Computed values

An O atom (bonded to 2 In and 1 Ga; 3.30 Å from the defect) at an O vacancy (charge 0; the missing O was bonded to 1 In, 2 Ga and 1 Zn; nearest metals Ga at 1.5 Å, Zn at 1.7 Å, Ga at 2.4 Å, In at 2.5 Å and In at 3.5 Å) in amorphous InGaZnO4 (cooled at 270 K/ps) was studied in r²SCAN (remark: not checked against measurements; a learned potential made the glass; with the core hole its sign may differ), where its initial-state O 1s binding-energy shift (relative to its element's mean in the defect-free film) equals -0.01 eV and its initial-state O 1s binding-energy shift (relative to the same atom without the defect) equals 0.06 eV.
Within r²SCAN, an O atom (bonded to 3 Ga; 3.34 Å from the defect) at an O vacancy (charge 0; the missing O was bonded to 1 In, 2 Ga and 1 Zn; nearest metals Ga at 1.6 Å, In at 1.7 Å, Ga at 2.5 Å, Zn at 2.6 Å and In at 3.8 Å) in amorphous indium gallium zinc oxide with an atomic ratio of In:Ga:Zn = 1:2:1 (remark: not checked against measurements; a learned potential made the glass; with the core hole its sign may differ) is found to have an initial-state O 1s binding-energy shift (relative to its element's mean in the defect-free film) of -0.24 eV and an initial-state O 1s binding-energy shift (relative to the same atom without the defect) of -0.26 eV.
An O atom (bonded to 2 In and 2 Zn; 3.30 Å from the defect) (the higher in shift of 2 such) at interstitial H (charge -1; as a hydroxyl; nearest metals In at 2.3 Å, In at 2.7 Å, Zn at 2.8 Å, In at 2.8 Å and Zn at 3.0 Å) in amorphous oxide of In and Zn in the atomic ratio 1:1 was studied in r²SCAN (remark: not checked against measurements; a learned potential made the glass; it may ionize in a larger cell; metals trap two of the electrons, and in HSE06 such forms are almost never as stable as charge +1; includes a lasting rearrangement of the glass; without the cell's charged background, about 0.2 eV higher per unit of positive charge; with the core hole its sign may differ), where its initial-state O 1s binding-energy shift (relative to its element's mean in the defect-free film) equals 0.17 eV and its initial-state O 1s binding-energy shift (relative to the same atom without the defect) equals 0.02 eV.
Within r²SCAN, an O atom (bonded to 3 In; 1.73 Å from the defect) at interstitial H (charge -1; as a hydroxyl; nearest metals In at 2.4 Å, In at 2.5 Å, In at 2.9 Å, Ga at 2.9 Å and Ga at 3.3 Å) in amorphous indium gallium zinc oxide with an atomic ratio of In:Ga:Zn = 3:1:1 (remark: not checked against measurements; a learned potential made the glass; metals trap two of the electrons, and in HSE06 such forms are almost never as stable as charge +1; without the cell's charged background, about 0.2 eV higher per unit of positive charge; with the core hole its sign may differ) is found to have an initial-state O 1s binding-energy shift (relative to its element's mean in the defect-free film) of -0.64 eV and an initial-state O 1s binding-energy shift (relative to the same atom without the defect) of -0.11 eV.
An O atom (bonded to 1 In and 3 Zn; 2.99 Å from the defect) at interstitial H (charge -1; as a hydroxyl; nearest metals In at 2.3 Å, Zn at 2.4 Å, Zn at 2.6 Å, In at 2.7 Å and Zn at 2.7 Å) in amorphous oxide of In and Zn in the atomic ratio 1:3 was studied in r²SCAN (remark: not checked against measurements; a learned potential made the glass; it may ionize in a larger cell; metals trap two of the electrons, and in HSE06 such forms are almost never as stable as charge +1; without the cell's charged background, about 0.2 eV higher per unit of positive charge; with the core hole its sign may differ), where its initial-state O 1s binding-energy shift (relative to its element's mean in the defect-free film) equals 0.24 eV and its initial-state O 1s binding-energy shift (relative to the same atom without the defect) equals 0.27 eV.
An O atom (bonded to 2 In, 1 Ga and 1 Zn; 2.76 Å from the defect) at an O vacancy holding one H (charge +1; as H on metal; the missing O was bonded to 3 In; nearest metals In at 2.1 Å, In at 2.1 Å, In at 2.6 Å, In at 3.3 Å and Zn at 3.5 Å) in amorphous indium gallium zinc oxide with an atomic ratio of In:Ga:Zn = 2:1:2 was studied in r²SCAN (remark: not checked against measurements; a learned potential made the glass; without the cell's charged background, about 0.2 eV higher per unit of positive charge; with the core hole its sign may differ), where its initial-state O 1s binding-energy shift (relative to its element's mean in the defect-free film) equals 0.53 eV and its initial-state O 1s binding-energy shift (relative to the same atom without the defect) equals 0.15 eV.
An O atom (bonded to 1 In and 2 Ga; 3.95 Å from the defect) at an O vacancy holding two H (charge +2; as one H on metal and a hydroxyl; the missing O was bonded to 1 In and 2 Ga; nearest metals Ga at 1.8 Å, Ga at 1.9 Å, In at 2.4 Å, Ga at 3.4 Å and In at 3.8 Å) in amorphous oxide of In and Ga in the atomic ratio 1:1 was studied in r²SCAN (remark: not checked against measurements; a learned potential made the glass; without the cell's charged background, about 0.2 eV higher per unit of positive charge; with the core hole its sign may differ), where its initial-state O 1s binding-energy shift (relative to its element's mean in the defect-free film) equals 0.78 eV and its initial-state O 1s binding-energy shift (relative to the same atom without the defect) equals 0.45 eV.
Within r²SCAN, an O atom (bonded to 1 In and 3 Zn; 2.87 Å from the defect) at an O vacancy (charge +2; the missing O was bonded to 2 In, 1 Ga and 1 Zn; nearest metals In at 1.9 Å, Zn at 2.0 Å, Ga at 2.4 Å, In at 2.6 Å and Zn at 3.2 Å) in amorphous indium gallium zinc oxide with an atomic ratio of In:Ga:Zn = 1:1:4 (remark: not checked against measurements; a learned potential made the glass; without the cell's charged background, about 0.2 eV higher per unit of positive charge; with the core hole its sign may differ) is found to have an initial-state O 1s binding-energy shift (relative to its element's mean in the defect-free film) of 0.26 eV and an initial-state O 1s binding-energy shift (relative to the same atom without the defect) of 0.48 eV.
Within r²SCAN, an O atom (bonded to 2 In and 1 Ga; 2.34 Å from the defect) at interstitial H (charge +1; as a hydroxyl; nearest metals In at 2.6 Å, In at 2.8 Å, In at 2.9 Å, In at 3.0 Å and Ga at 3.1 Å) in amorphous indium gallium zinc oxide with an atomic ratio of In:Ga:Zn = 2:2:1 (remark: not checked against measurements; a learned potential made the glass; without the cell's charged background, about 0.2 eV higher per unit of positive charge; with the core hole its sign may differ) is found to have an initial-state O 1s binding-energy shift (relative to its element's mean in the defect-free film) of -0.09 eV and an initial-state O 1s binding-energy shift (relative to the same atom without the defect) of 0.11 eV.
An O atom (bonded to 1 In, 1 Ga and 1 Zn; 2.74 Å from the defect) (the higher in shift of 2 such) at an O vacancy (charge +2; the missing O was bonded to 1 In and 2 Ga; nearest metals In at 2.0 Å, Ga at 2.6 Å, Ga at 2.7 Å, Zn at 3.1 Å and Zn at 3.3 Å) in amorphous indium gallium zinc oxide with an atomic ratio of In:Ga:Zn = 2:1:1 was studied in r²SCAN (remark: not checked against measurements; a learned potential made the glass; without the cell's charged background, about 0.2 eV higher per unit of positive charge; with the core hole its sign may differ), where its initial-state O 1s binding-energy shift (relative to its element's mean in the defect-free film) equals 0.20 eV and its initial-state O 1s binding-energy shift (relative to the same atom without the defect) equals 0.18 eV.
An O atom (bonded to 3 In; 3.59 Å from the defect) at interstitial H (charge +1; as a hydroxyl; nearest metals In at 2.6 Å, Zn at 2.6 Å, In at 2.7 Å, In at 3.1 Å and In at 3.2 Å) in amorphous oxide of In and Zn in the atomic ratio 2:1 was studied in r²SCAN (remark: not checked against measurements; a learned potential made the glass; includes a lasting rearrangement of the glass; without the cell's charged background, about 0.2 eV higher per unit of positive charge; with the core hole its sign may differ), where its initial-state O 1s binding-energy shift (relative to its element's mean in the defect-free film) equals -0.24 eV and its initial-state O 1s binding-energy shift (relative to the same atom without the defect) equals 0.10 eV.